At the optB86b-vdW on r2SCAN geometries level, Zr migration by the vacancy mechanism in Nb4N3 [I4/mmm] (on Nb's site, paired with a vacancy of Nb) (remark: the same calculation in r2SCAN missed its lab check) shows a diffusion activation energy at constant vacancy concentration of 3.81 eV.
At the r2SCAN+rVV10 level, Ba,Nb co-doped antipolar orthorhombic Pbca HfO2 with 3.12% Ba and 6.25% Nb on the cation sites (stress-free, one quasi-random Hf29Nb2BaO64 cell) shows a mean Bader net atomic charge on niobium of 2.88 e, a mean Bader net atomic charge on hafnium of 2.73 e, a mean Bader net atomic charge on barium of 1.54 e and a mean Bader net atomic charge on oxygen of -1.35 e.
According to RPBE//rev-vdW-DF2, the Ir(acac)(CO)2* → Ir(acac)(CO)* + CO* step on Ir(211) with 7.7 NH per 100 Å² preadsorbed (1.82 nm² cell, acac: acetylacetonate) (remark: the barrier may be far too high, as the path may not begin at the reactant's lowest pose; the surface itself rearranges; the layer rearranges into a higher form than its reference, and a lower one may exist) has an E_a,app (from the gas-phase reactant) of 1.54 eV and a transition-state energy relative to that on the clean surface, both referenced to the gas phase of 3.53 eV.
At the DFT (r2SCAN) level, Si impurity at the Ru(0001)/Ti(0001) CSL interface (most stable site, one solute atom per 1.01 nm², matched at 16:13 surface cells, rotated by 13.9°, Ti strained by 2.2% and 2.2%) (remark: an idealized interface, with no sites tried inside the Ti; a lower structure may exist) shows a closest Si-Ru separation at the solute atom of 2.40 Å, a closest Si-Ti separation at the solute atom of 2.47 Å, an atomic magnetic moment of the Si solute, Hirshfeld partitioning of 0.00 μB and a site volume of the Si solute from Voronoi tessellation of 13.1 Å3.
At the PBE0-D3(BJ) on r2SCAN+rVV10 geometries level, the reaction B-N + HBr → B-Br + H-N of one molecule with one B-N bond in SiBCN (amorphous, 8 at% H, model formula Si28B24N54C8H10) (at one 1.43 Å bond picked as typical, with the attacked B bonded to 2 N and 1 C, and the leaving N to 2 B and 1 Si at angles of 107° and 120° to the bond) (remark: the glass is a bond-switching model; this glass's gap and easiest reactions may be those of defects) shows a calculated Γ-point band gap of the cell before the molecule is introduced of 3.82 eV and a calculated Γ–Γ gap of the periodic cell at the reactant-complex geometry of 3.82 eV.
At the rev-vdW-DF2 level, the band of the skeletal bend at C bonded to Mo and O (mixed with the skeletal bend at Mo bonded to three Al and five C; the 2nd highest in wavenumber of 4 such; 4 modes per cell) at the reacting site after the step Mo(CO)6 → Mo(CO)5* + CO* on bare aluminum (111) substrate (1.1 nm² cell) (remark: such values missed their lab check in r2SCAN+rVV10; the product may have lower forms) shows an intensity-weighted harmonic frequency ΣI_iω_i/ΣI_i of 477 cm^-1.
At the r2SCAN+rVV10 level, a shorted capacitor of polar (Pca21) ZrO2 (001) between B-ended TiB2(0001) electrodes (8 cation planes thick, AlB2-type TiB2 strained to fit the film, abrupt single-domain model, polarization counted from cubic fluorite) (remark: not checked against measurements) shows a lower principal misfit strain in the electrode fitted to the film (+ tensile, − compressive) of 0.4 % and a max. principal electrode strain for lattice matching to the film (tensile > 0) of 0.6 %.
At the rev-vdW-DF2 level, a 4-atom Bi cluster on bare GaN(10-10) (unreacted with the surface) (remark: the same calculation in r2SCAN+rVV10 missed its lab check) shows a relative energy of the upright or heaped isomer with respect to the flat-lying isomer of 0.97 eV.